DFT results

- Rb<sub>2</sub>CuAuS<sub>2</sub> (space group C2/m, no. 12): r2SCAN+rVV10 B<sub>0</sub> 21 GPa
- CaAsO3 (space group P-1): r²SCAN B<sub>0</sub> 58 GPa